Simulation summary

Task: estimate the r2SCAN result for Cu3PS4 in Pmn21 (+1.6% biaxial strain in the (001) plane).
Answer: lowest q = 0 optical phonon frequency ν_opt (minus sign if imaginary) 67.18 cm-1, average ε∞ 8.639 and direction-averaged n(0) 2.939

Task: estimate the PBEsol result for alpha-gallium mononitride (shear strain of +4.5% between the [1-100] and [11-20] directions).
Answer: lowest q = 0 optical phonon frequency ν_opt (minus sign if imaginary) 134.1 cm-1